First-principles data

Calculations on In₂SeTe(1 1 0) (P4/mmm) (15.3 Å thick film) with GGA-PBE yield a mean distance to the nearest neighbour of 2.962 Å, a distance between the film's outermost nuclei of 12.85 Å and a shortest distance between two atoms of 2.805 Å.
With GGA-PBE, we obtain for AgS₃Ta(1 1 0) (Cmcm) (9.9 Å thick film) a mean distance to the nearest neighbour of 2.429 Å, a distance between the film's outermost nuclei of 9.378 Å and a shortest distance between two atoms of 2.345 Å.
Calculations on GeN₄Si₂(0 1 0) (P2₁/m) (5.9 Å thick film) with DFT-LDA yield a mean distance to the nearest neighbour of 1.679 Å, a distance between the film's outermost nuclei of 4.912 Å and a shortest distance between two atoms of 1.602 Å.
Calculations on the (110) surface of Pb2SSe (P4/mmm) (12.0 Å film) with GGA-PBEsol yield a mean distance to the nearest neighbour of 2.813 Å, a distance between the film's outermost nuclei of 9.077 Å and a shortest distance between two atoms of 2.731 Å.
Calculations on LiNa₂Ni₃O₆(0 0 1) (P1̄) (18.6 Å thick film) with GGA-PBEsol yield a mean distance to the nearest neighbour of 1.956 Å, a distance between the film's outermost nuclei of 16.94 Å and a shortest distance between two atoms of 1.854 Å.
With GGA-PBE, we obtain for thortveitite-type Cd₂O₇V₂(1 1 0) (11.1 Å thick film) a mean distance to the nearest neighbour of 1.815 Å, a distance between the film's outermost nuclei of 10.05 Å and a shortest distance between two atoms of 1.700 Å.
With GGA-PBEsol, we obtain for AsFeS(0 0 1) (P2₁/c) (10.5 Å thick film) (remark: doubtful) a mean distance to the nearest neighbour of 2.183 Å, a distance between the film's outermost nuclei of 8.724 Å and a shortest distance between two atoms of 2.095 Å.
Calculations on InN₂Sc(112̄0) (R3̄m) (8.1 Å thick film) with GGA-PBEsol yield a mean distance to the nearest neighbour of 2.167 Å, a distance between the film's outermost nuclei of 6.437 Å and a shortest distance between two atoms of 2.067 Å.